First-principles data

| compound | symmetry | system | theory | remark | phonon frequency at 50% cumulative lattice thermal conductivity [THz] | phonon mean free path (MFP) at which cumulative κ reaches 50% of the total [nm] |
|---|---|---|---|---|---|---|
| w-InN | - | point defect Oᵢ, charge +1, 1 unpaired electron, no free-carrier scattering, 1e20 defects/cm³, 300 K, relaxation-time approximation | HSE06 (partly with r2SCAN force constants) + T-matrix and Boltzmann transport | the same calculation in r2SCAN missed its lab check on dopants that give free carriers; the defect's scattering is probably a little low; leaves out scattering by the defect's spin or reorientation; from a small supercell, whose images affect the defect strongly; rough, as an atom is too loosely held to be harmonic | 1.7 | 280 |
| zinc-blende GaAs | - | point defect Cr(Ga), neutral, 3 unpaired electrons, 1e20 defects/cm³, 300 K, relaxation-time approximation | HSE06 (partly with r2SCAN force constants) + T-matrix and Boltzmann transport | the same calculation in r2SCAN missed its lab check; leaves out scattering by the defect's spin or reorientation; rough, as its electronic state depends on the k-points; rough, as an atom is too loosely held to be harmonic | 2.8 | 37 |
| bixbyite In2O3 | Ia-3 | Er on In's site, C2-symmetric In site, charge +2, no free-carrier scattering, 1e20 defects/cm³, 300 K, relaxation-time approximation | r2SCAN + T-matrix and Boltzmann transport | this method missed its lab check on dopants that give free carriers; the defect's scattering is probably a little low | 1.3 | 160 |
| zinc-blende InP | F-43m | interstitial C, neutral, 2 unpaired electrons, 1e20 defects/cm³, 300 K, relaxation-time approximation | HSE06 (partly with r2SCAN force constants) + T-matrix and Boltzmann transport | the same calculation in r2SCAN missed its lab check; leaves out scattering by the defect's spin or reorientation; rough, as an atom is too loosely held to be harmonic | 1.2 | 250 |